crystal; symmetry; case; method; maximum phase-matched effective nonlinear coefficient at 532 nm [pm/V]; phase-matched figure of merit d_eff²/n³ at 532 nm [pm²/V²]; powder SHG coefficient at 532 nm [pm/V]; maximum second-order NLO coefficient d with the second harmonic co-polarized with the 532 nm pump [pm/V]
BP₇O₁₀N₆; No. 1; wavelength: 532; at 532 nm, r²SCAN carried to HSE06's gap by Miller's rule; 1.20; 0.29; 1.67; 2.71